Q: What does DD-PBE0 give for an interstitially incorporated O2 molecule in amorphous InGaZnO4 prepared by melt quenching at 270 K/ps (site bordering a void, geometry at charge 0: spin-triplet O2, both O atoms without metal bonds) (remark: a learned potential made the glass; not checked against measurements, and a related check on crystals missed; one site in one model)?
A: The (0/-2) CTL below the CBM is 0.65 eV, the (0/-1) CTL below the CBM is 0.67 eV and the (-1/-2) CTL below the CBM is 0.63 eV.